Calculated properties

Within r2SCAN+rVV10, monoclinic ZrO2 of space group P21/c doped with Sc at a 3.12% cation-site fraction and H at a 1.56% anion-site fraction (σ = 0, single SQS configuration, Zr31ScO63H) is found to have an effective coordination number of hydrogen of 2.9 and an average length of bonds to H of 2.148 angstrom. ZrO2:(Al,H) in the polar Pca2₁ phase, 6.25% cation-site Al and 3.12% anion-site H (σ = 0, single SQS configuration, Zr30Al2O62H2) was studied in r2SCAN+rVV10, where its effective coordination number of hydrogen equals 2.9 and its average length of bonds to H equals 2.049 angstrom.